amorphous InGaZnO$_4$ with a low mass density of 4.75 g cm⁻³, O atom (bonded to 1 In and 2 Zn at 1.86 to 2.03 Å), quenched structure 4, no defects; LAK on r²SCAN geometries (remark: such values missed their lab check; a learned potential made the glass); quadrupole coupling C_Q of ¹⁷O: 4.85 MHz
process e⁻ + GaH(NH$_2$) → GaH + NH$_2$⁻ (dissociative attachment, gas phase); r²SCAN-D4//ωB97X-D3(BJ) (remark: not checked against measurements); thermochemical threshold energy at 0 K: 1.74 eV
alpha-Al$_2$O$_3$, Cl-on-O substitution next to an interstitial H atom (Cl$_{\mathrm{O}}$–H$_{\mathrm{i}}$), charge +1, spin 1/2, about C1 symmetry, nucleus: O with 4 Al at 1.84 to 1.98 Å and 1 H at 2.01 Å, 2.01 Å from the atom with the most spin; HSE06 (remark: this charge is never the stable one); isotropic ¹⁷O hyperfine coupling a: -35.4 MHz; axial ¹⁷O hyperfine coupling b (A∥ = a + 2b): -9.15 MHz; quadrupole coupling eQVzz/h of ¹⁷O: 2.09 MHz; field-gradient asymmetry η: 0.50; net spin on the atom (in its Voronoi cell): 0.049 electrons; net s spin on the atom (in its PAW sphere): 0.004 electrons
decomposition of surface-bound O$_3$ to surface-bound O$_2$ and oxygen adatom on Ir(211); optB88-vdW//rev-vdW-DF2 (remark: not checked against measurements; a stray imaginary mode, so a lower structure may lie near); reaction energy (each species adsorbed separately): -2.95 eV
amorphous In-Ga-Zn oxide (In:Ga:Zn = 4:2:3), Zn atom (bonded to 4 O at 1.93 to 2.11 Å), defect-free, quenched sample 6; HSE06 on r²SCAN geometries (remark: such values missed their lab check; a learned potential made the glass); quadrupole coupling C_Q of ⁶⁷Zn: 24.8 MHz
wurtzite GaN (P6$_3$mc, #186), Li-on-Ga substitution (Li$_{\mathrm{Ga}}$), total magnetization (μB): 1 for q = -1, 0 for q = -2; DD-r²SCAN (remark: such values missed their lab check); emission width at 0 K (electron capture at charge -1): 0.48 eV
amorphous InGaZnO_x (In/Ga/Zn molar ratio 3/1/1), In atom (neighbours O at 2.13, 2.14, 2.17, 2.19, 2.29 and 2.37 Å; nearest metal In at 3.32 Å; 3.05 Å from the defect) at interstitial H (charge +1; as a hydroxyl; nearest metals Zn at 2.5 Å, In at 2.7 Å, Zn at 2.7 Å, In at 2.8 Å and Zn at 2.8 Å); LAK on r²SCAN geometries (remark: such values missed their lab check, which had only other elements; a learned potential made the glass); quadrupole coupling C_Q of ¹¹⁵In: 161 MHz; field-gradient asymmetry η: 0.78
pristine Co(0001), surface Co atom (bonded to 9 Co, and to O of the adsorbate; 0.2 Å above the adsorbate-free surface's top heavy atom; one of 6 alike) beside reacted MeSO3H (split into CH3O2S (on Co) and OH (on Co)), adsorption density 1.19 nm⁻²; r²SCAN ΔSCF on r²SCAN+rVV10 geometries (remark: its lab check passed, but had no case like this; its calibration, in a metal, may not carry over; other products may be lower; about the mean of a spin-split line); core-level Co 2p3/2 binding energy (from the Fermi level, calibrated to one measured line): 778.28 eV